Simulation summary

Calculations on Au3PdIn (P3m1) with r2SCAN+rVV10 yield an electronic density of states near the Fermi level (within about 0.4 eV) of 0.330 states/eV per atom.

With MACE-MPA-0 (machine-learned potential), we obtain for NbCoSi (Pnma) a V/N of 13.5 Å3/atom.

Calculations on HfTiPd<sub>2</sub>Ni<sub>2</sub>Al<sub>2</sub> (Pmn2<sub>1</sub>, no. 31) (superlattice, 2/2 stacking) with MACE-MPA-0 (machine-learned potential) (remark: doubtful: it relaxed to a cell whose proportions differ from the given one's by over 8%) yield a Hill-averaged shear modulus G<sub>H</sub> of 33.08 GPa, a Hill Young's modulus E<sub>H</sub> of 92.31 GPa, a polycrystalline Poisson's ratio ν (Hill average) of 0.395, a polycrystalline P-wave velocity of 4.713 km s⁻¹, a transverse sound velocity v<sub>t</sub> of the polycrystalline aggregate of 1.961 km s⁻¹ and a Debye characteristic temperature from elastic data of 269.4 K.

Calculations on In<sub>2</sub>BrCl (Pmmn, no. 59) (superlattice, 4/4 stacking) with r2SCAN meta-GGA (remark: doubtful) yield an electron effective mass of 0.27 mₑ.

With SevenNet-0+D3(BJ) (machine-learned potential), we obtain for AgGaSeS (P-4m2, no. 115) (superlattice, 2/2 stacking) a V/N of 22.8 Å3/atom.

With PET-OMat-S (machine-learned potential), we obtain for Zr<sub>2</sub>CdC (Cmcm, no. 63) a formation energy per atom of -0.61 eV/atom.

With GGA-PBEsol, we obtain for Pb<sub>2</sub>Mg<sub>2</sub>Sn<sub>2</sub>Te<sub>3</sub>Se<sub>3</sub> (Pc, no. 7) (superlattice, 2/2 stacking) a V/N of 27.9 Å3/atom.

With r2SCAN meta-GGA, we obtain for TbYCuInC (Pmmm) (1 + 1 superlattice) a magnetization M of 1.25 Bohr magnetons per atom.